HSE06-D3(BJ)//r²SCAN+rVV10 with a ωB97M-V cluster correction gives the etch step (*O)2SiF2 + HF(g) + H2O(g) → (*O)SiF3 + *OH + H2O(g) (HF breaking the Si-O back bond, with H2O as the proton's relay; once the site has reacted with 1 HF) on amorphous SiO2 with 1.4 free OH per nm² (at the Si that starts bonded to F at 1.58, F at 1.58, O at 1.59 and O at 1.60 Å, whose 1.60 Å bond breaks, 1.45 nm² cell) (remark: not checked against measurements; a better way to the gas may need less; one patch of a glass that a learned potential made; one site of one small amorphous model; the surface is metastable, as it has a lower form) a desorption energy of the gaseous product of 1.16 eV.
HSE06-D3(BJ)//r²SCAN+rVV10 predicts that the etch step (*Si)2(*SiF)SiF → the surface without it + SiF2(g) (SiF2 leaving, with its neighbour's F; doped with As; As in place of a subsurface Si, two bonds from the site) on (2×1)-reconstructed Si(100) surface with each dimer atom capped by a single F (1.18 nm² surface cell) (remark: r2SCAN+rVV10 missed its lab check on desorption; for the first to leave a perfect terrace; for very heavy doping, and the dopant's effect is uncertain by about 0.1 eV; its electronic state is in doubt) has a desorption energy of the gaseous product of 0.36 eV.
RPBE//r²SCAN+rVV10 predicts that the etch step *OH + *OH → *O + H2O(g) (H2O forming from OH and a neighbouring OH; once the site has reacted with 2 HF) on clean (110) surface of RuO₂ (1.18 nm² surface cell) (remark: not checked against measurements; a better way to the gas may need less; its electronic state is in doubt; other bonds change too; r2SCAN+rVV10's magnetism here may be an artefact) has a desorption energy of the gaseous product of 1.31 eV.
RPBE//r²SCAN+rVV10 predicts that the etch step (*N)2(*NH)Si(NH2) + HF(g) + H2O(g) → (*N)(*NH)SiF(NH2) + *NH + H2O(g) (HF breaking the Si-N back bond (to *N), with H2O as the proton's relay) on β-Si₃N₄(0001) with surface densities of 6.0 NH₂/nm² and 6.0 NH/nm² (1.50 nm² surface cell) (remark: not checked against measurements; a better way to the gas may need less) has a desorption energy of the gaseous product of 0.23 eV.